Task: estimate the DFT-r2SCAN result for HoAuGe (space group P63mc).
Answer: average net Bader charge per Ho atom 1.69 e, average net Bader charge per Au atom -1.20 e and average net Bader charge per Ge atom -0.49 e

Q: What does r2SCAN+rVV10 give for AgCl8H2Pu (space group P-1)?
A: The average net Bader charge per Ag atom is 0.81 e, the average net Bader charge per Pu atom is 2.23 e, the average net Bader charge per H atom is 0.36 e and the average net Bader charge per Cl atom is -0.47 e.

Q: What does r2SCAN+U give for ClO4PV (space group C2/c)?
A: The average net Bader charge per V atom is 2.24 e, the average net Bader charge per P atom is 3.90 e, the average net Bader charge per O atom is -1.41 e and the average net Bader charge per Cl atom is -0.51 e.

Q: What does DFT-r2SCAN give for IO6RbSr2 (space group R-3)?
A: The average net Bader charge per Rb atom is 0.85 e, the average net Bader charge per Sr atom is 1.65 e, the average net Bader charge per I atom is 3.63 e and the average net Bader charge per O atom is -1.30 e.